First-principles data

formula  symmetry  case  functional  remark  result
the aqueous cleavage of the Sn-O bond of Sn(CH3)(OH)2-OSn(OH)2CH3 (a cluster model of a tin-oxo resist) by oxalic acid  -  3 further explicit waters, etchant at 1 mol/L, a path on which the metal first binds the new group  ωB97M-V/C-PCM//B3LYP-D4  this method missed its lab check; the vibrations don't confirm a saddle; includes the metal's uptake of water; the metal may hold too few waters; forms with a further bridge, which can be much lower, were left out  ΔG of TS2 vs. separated reactants (Sn–O formation, 25 °C) -39.9 kJ mol⁻¹
the reaction 8/3 Ti(CH3)Cl3(g) + 8/3 [Al(CH3)2Cl]2(g) → TiAl2(s) + 5/3 TiCl4(g) + 10/3 Al(CH3)Cl2(g) + 10 CH3(g)  -  -  ωB97M(2) with measured sublimation enthalpies and rev-vdW-DF2's formation energy of the solid  the same calculation in ωB97M-V missed its lab check  298 K reaction enthalpy 19.86 eV
(2×1)-reconstructed Si₀.₅Ge₀.₅(100) surface with every dimer atom capped by a single H  -  recoil ejection of Si from the surface, kick along the outward normal to the Si atom, which has 3 Si-Ge and 1 Si-Si bonds to the surface and lies 2.69 Å below the highest atom, 1.22 nm² cell at 0 K, one trajectory after a recoil of 11.6 eV  r²SCAN molecular dynamics  -  mag. moment on the Si (atomic spheres, 6.16 fs) 0.00 μB; mag. moment on the Si (atomic spheres, 13.05 fs) 0.00 μB; mag. moment on the Si (atomic spheres, 19.52 fs) 0.00 μB; mag. moment on the Si (atomic spheres, 27.62 fs) 0.01 μB; mag. moment on the Si (atomic spheres, 36.2 fs) 0.02 μB; mag. moment on the Si (atomic spheres, 45.46 fs) 0.02 μB
gas-phase dissociation LaCl2(OEt) → LaCl2 + OEt  -  -  B2GP-PLYP-D3(BJ)//ωB97X-D3(BJ)  not checked against measurements; a structure keeps a stray imaginary mode  energy required to break the bond at T = 0 K 4.96 eV
near-interfacial O_i defect in an a-HfO₂/a-InGaZn₄O₇ stack  -  1.6 Å into the amorphous HfO2 from interface 2, bonded to 1 O at charge +2, bonded to 1 Hf + 1 In + 2 Zn at charge -2  TASK  one site in one model; its depth differs with its charge; the same calculation in HSE06 missed its lab check  effective U for charge state +1 0.73 eV
near-interface O vacancy holding 2 F atoms at SiO₂ on (11-20)-oriented 4H-SiC  -  0.6 Å into the amorphous SiO2 from interface 1  r2SCAN  one site in one model; includes a wider rearrangement of the stack; its rebonding leaves an atom further out short of a bond; not checked against measurements  total binding energy with respect to 2 isolated F atoms (positive = stable), with the charge state held at +1 8.45 eV
the reaction Rh(CH3C(O)CHC(CH2)O)(cod)* → Rh(cod)* + CH3C(O)CHC(CH2)O* on Rh(100)  -  cod: 1,5-cyclooctadiene  optB88-vdW//rev-vdW-DF2  this method puts whole depositions too far uphill; a bond is so stretched that an adsorbate may be little more than its pieces  reaction energy with each species adsorbed separately -0.40 eV
TiSi₂  Cmcm  vanadium diffusion via vacancies, on Ti's site, paired with a vacancy of Ti, axes a < c < b  optB86b-vdW on r²SCAN geometries  the same calculation in r2SCAN missed its lab check; an upper bound  extrinsic diffusion activation energy (fixed vacancy concentration) 4.59 eV
ZnF₂/Pt(111)  -  -  detailed balance with unit sticking on r²SCAN+rVV10//rev-vdW-DF2  the same calculation in rev-vdW-DF2 missed its lab check on binding energies  desorption rate constant at 200 °C, log10(k/s⁻¹) -0.7; desorption rate constant at 300 °C, log10(k/s⁻¹) 2.0; desorption rate constant at 400 °C, log10(k/s⁻¹) 3.8
adsorbate-free Ge(100) with buckled Ge-Ge dimers in a p(2×2) arrangement  -  C atom (bonded to 2 H, C and S) of intact adsorbed BuSH, coverage 0.78 per nm²  r²SCAN on r²SCAN+rVV10 geometries  less sure, as electrons probably drifted into a level that the hole pulls down  final-state partial charge on C from Bader analysis, including the charge of the core hole -1.09 e; screening electrons gained by the adsorbate with the core hole (Bader count, which overstates charge transfer) 0.31
amorphous In-Ga oxide (In:Ga = 2:1)  -  O atom (neighbours In at 2.02 Å (which has 5 O), In at 2.04 Å (5 O), In at 2.14 Å (6 O)), defect-free, quenched sample 6, 1 eV broadening, energy scale calibrated to ZnO's measured peak  LAK with a full core hole on r²SCAN geometries  such values missed their lab check; a learned potential made the glass  oxygen K-edge XAS onset (0.25 Mb cross-section threshold) 531.28 eV; centroid energy of the O K-edge absorption spectrum between 528 and 548 eV 538.26 eV; oxygen K-edge absorption peak energy (1st of 4 peaks) 533.0 eV; O K-edge XAS peak position (peak 2 of 4) 536.6 eV; hν at O K-edge XAS peak 3 of 4 538.7 eV; photon energy of the 4th of 4 absorption maxima at the oxygen K edge 546.5 eV
reaction Si2Cl6* → 2 SiCl3* on Si-terminated PtSi(011) (axes b < a < c) precovered with 3.8 PF3 per nm²  -  1.58 nm² cell  RPBE//rev-vdW-DF2  the layer has a lower arrangement that the search missed; the surface itself rearranges; only an estimate, as no saddle converged; the reactant is unbound in this method, so this means little  forward activation barrier from the adsorbed reactant 2.97 eV
ferroelectric orthorhombic HfO₂  -  pair made of a N substitutional on O and a N substitutional on O (NO–NO), charge +1, spin 1/2, on the O site with 3 Hf at a mean 2.10 Å and the O site with 3 Hf at a mean 2.10 Å, about C1 symmetry, nucleus: Hf with 6 O at 2.04 to 2.25 Å and 1 N at 2.35 Å, 3.2 Å from the atom with the most spin  r²SCAN on HSE06 geometries  the electron may be partly the host's own  Voronoi spin population of the atom 0.036 electrons
a-InGaZnO₄ at a low density of 4.75 g/cm³  -  O atom (neighbours Ga at 1.85 Å (which has 4 O), In at 2.20 Å (4 O), In at 2.22 Å (5 O), In at 2.32 Å (4 O); 2.76 Å from the defect) at an O vacancy with one H 3.1 Å away (charge 0; as H on metal; the missing O was bonded to 1 In, 1 Ga and 1 Zn; the metals nearest to the vacant site are In at 1.7 Å, Zn at 2.2 Å, Zn at 3.2 Å, In at 3.4 Å and Ga at 3.4 Å)  HSE06 on r²SCAN geometries  a learned potential made the glass; this form is never the stable one in HSE06  site-projected s spin magnetisation (PAW sphere) 0.006 electrons; l = 1 projected spin population in the atom's PAW augmentation sphere 0.042 electrons
bare bixbyite Y2O3(111)  -  reaction YCl3(CH3CN)2* + 3 H* (on O) → Y vacancy holding 3 H + YCl3(CH3CN)2(g) at a top Y atom (originally bonded to 5 O), 1.94 nm² cell  r²SCAN+rVV10  not checked against measurements; a state may be metastable  energy cost of releasing the etch product from the surface into the gas phase 6.00 eV
WOF₄(g) + CH₃CH(CH₃)OH(g) → WO(CH₃CH(CH₃)O)F₃(g) + HF(g)  -  -  ωB97X-D3(BJ)  -  W-O bond length in the first product (bond formed by the reaction) 1.84 Å; Mayer bond order of the new W-O bond in the first product 1.20; charge on W in the first product from Hirshfeld population analysis 0.92 e; r(H–F) for the bond formed in the second product 0.93 Å; H-F Mayer BO (bond formed, product 2) 0.97
2H-phase WS₂ (P63/mmc) with 4.17% Hf-for-W substitution (dopant concentration 7.7×10²⁰ cm⁻³)  -  bulk layered crystal, periodic array of neutral dopants, at the undoped r2SCAN+rVV10 lattice, no spin-orbit coupling  TASK on r²SCAN+rVV10 geometries  not checked against measurements; its carriers just fill a band of the ordered array, and might be free in a random alloy  calculated doped-minus-undoped band gap difference using the host-like band edges -0.116 eV
V adatom on θ-TaN(0001) with 1 ML NH at the next N sites  -  -  RPBE  the same calculation in r2SCAN+rVV10 missed its lab check on metal adatoms; an idealized termination  Eb of the adatom relative to the free atom (negative = bound) -3.585 eV
CO₂ on C-type (bixbyite) In₂O₃(111) after fluorination to 3.4 bridging F per square nanometre  -  coverage 0.56 per nm², intact  HSE06-D3//r²SCAN+rVV10  not checked against measurements; a bond of the surface opens  binding energy to the surface (negative if bound) -0.51 eV
MoF₅* dissociation to MoF₄* + F* over Si-precovered, Si-terminated Mo₃Si(110) (17.7 adatoms/nm²)  -  1.35 nm² cell  rev-vdW-DF2  the barrier may be too high, as the path starts above the reactants' lowest state; the surface itself rearranges; the search may have missed a lower arrangement of the layer; the barrier may be too low, as DFT didn't follow the whole path  transition-state Mo–F bond length for the bond being broken 2.72 Å; magnitude of the imaginary frequency at the transition state in the rigid-slab approximation 82 cm^-1; net charge on the adsorbate at the saddle point (Bader partitioning) -2.57 e; ZPVE correction to the forward barrier height -0.01 eV
a shorted capacitor of wurtzite Al0.86Sc0.14N (0001) between Ta-ended TaN(111) electrodes  -  8 cation planes thick, ordered alloy with zigzag chains of the rarer cation, rock-salt TaN strained to fit the film, abrupt single-domain model  RPBE on r²SCAN+rVV10 geometries  the same calculation in r2SCAN+rVV10 missed its lab check; an electrode reconstructed; includes any change in the interface's bonding  n-type Schottky barrier for P away from the electrode relative to P toward it -0.18 eV
extra Pt atom in OSG (SiCOH) in which one quarter of the bridges are CH₂  -  charge 0, mean over cells  PBEsol on r²SCAN geometries  not checked against measurements; the glass is a bond-switching model; a lower path may be missing  barrier for 10 Å migration out of its deepest site 1.95 eV
pristine Ta(110)  -  surface Ta atom (bonded to 10 Ta, and to B of the adsorbate; level with the adsorbate-free surface's top heavy atom; Ta-Ta 2.73 to 3.39 Å, Ta-adsorbate B 2.26 Å) beside reacted BCl3 (split into BCl (on Ta) and 2 × Cl (on Ta)), coverage 0.81 per nm²  PBEsol ΔSCF on r²SCAN+rVV10 geometries  its lab check passed, but had no case like this; other products may be lower  Ta 4f7/2 BE (vs. EF, one-point calibration to experiment) 21.65 eV; binding energy offset of the tantalum 4f7/2 photoemission peak from the substrate's own peak 0.08 eV
NbAl₃  I4/mmm  Sb diffusion via vacancies, on Al's site, paired with a vacancy of Al  optB86b-vdW on r²SCAN geometries  not checked against measurements; activation energies built on it missed their lab check  in-plane migration barrier, (001) plane 1.01 eV; upper bound on the 3D migration barrier 1.90 eV; highest transition-state energy among the impurity hops, referenced to the ground-state impurity–vacancy complex 1.01 eV
Ga₂O₃  C2/m  β-gallia-type structure, axes b < c < a, β = 104°, in compression along [001], other stresses relaxed  HSE06 on r²SCAN geometries  past the first instability in r2SCAN; on a coarse k-mesh that may miss the band edges  Eg at σ_max(r2SCAN) 1.36 eV
amorphous InGaO_x (In/Ga = 1/1)  -  H atom (of a hydroxyl; nearest O at 0.976 and 2.14 Å; its O has In at 2.18 Å (which has 4 O), In at 2.24 Å (6 O), Ga at 2.24 Å (5 O)) at interstitial H (charge -1; as a hydroxyl; nearest metals In at 2.4 Å, Ga at 2.6 Å, In at 2.8 Å, Ga at 3.1 Å and Ga at 3.3 Å)  LAK on r²SCAN geometries  such values missed their lab check, which had only other elements; a learned potential made the glass; metals trap two of the electrons, and in HSE06 such forms are almost never as stable as charge +1  ²H quadrupole coupling constant C_Q 0.271 MHz; asymmetry parameter η of the electric field gradient tensor 0.05
halite-structure MgO with 2 Sc plus 2 Li on the Mg sublattice, 16 formula units per cell  -  lowest arrangement found, stress-free, space group C2/m, pseudocubic axes a ≤ b ≤ c  PBEsol  the same calculation in PBEsol on the r2SCAN+rVV10 structure missed its lab check  optical relative permittivity parallel to a 3.48; ε∞ along b 3.45; c-axis electronic dielectric constant 3.45
HfZrO₄  Pc  pair made of a Sr substitutional on Hf and a Ta substitutional on Hf (SrHf–TaHf), an ordered alloy, in its lowest form at each charge  HSE06  the supercell may bias an open shell's anisotropy; not checked against measurements  ΔEf (q = -2, EF = E_VBM) at a hydrostatic volume change ΔV/V0 = -1.5% 274 meV; ΔEf (q = -2, EF = E_VBM) at a hydrostatic volume change ΔV/V0 = +1.5% -260 meV; formation energy at -2% (001) biaxial strain relative to the unstrained crystal, charge state -2, Fermi level at the valence band maximum 403 meV; formation energy at +2% (001) biaxial strain relative to the unstrained crystal, charge state -2, Fermi level at the valence band maximum -420 meV; ΔEf (q = -2, EF = E_VBM) at -1% strain under uniaxial stress along [100] 13 meV; ΔEf (q = -2, EF = E_VBM) at +1% strain under uniaxial stress along [100] -18 meV
wurtzite AlN  P63mc  Ge on Al's site next to Si on Al's site, charge -2, Cs symmetry, local vibrational mode: the only one, mainly a stretch of N-Si  r2SCAN  -  squared amplitude of the normalised mass-weighted eigenvector on one N atom at a distance of 1.65 Å from the defect Si 0.72; KE(defect Si)/KE(mode) 0.21; vibration angle of the defect's Si atom with respect to the c-axis 14 deg
hexagonal La₂O₃  P-3m1  pair made of a Si substitutional on La and a H interstitial defect (Si_La–Hᵢ), charge -2, C1 symmetry, local vibrational mode: the 2nd highest of 5  HSE06 at r²SCAN's lattice  the structure may be metastable in r2SCAN  harmonic frequency ω 906 cm^-1
diffusion of the pair of substitutional W and a vacancy on Cu sites in bulk θ-CuAl2  -  -  r2SCAN  not checked against measurements; the defect's lowest form includes an antisite, and might come apart; a path might leave an antisite behind  migration energy (Em) 1.02 eV
rutile TiO2  P42/mnm  Ta on Ti's site, charge 0, spin 1/2, about C2v symmetry, nucleus: Ti with 6 O at 1.86 to 2.03 Å, 2.86 Å from the atom with the most spin, the higher in isotropic coupling's size of 2 such  PBEsol on HSE06 geometries  not checked against measurements; the defect's images may have set the spin's place  e²qQ/h of ⁴⁷Ti 22.0 MHz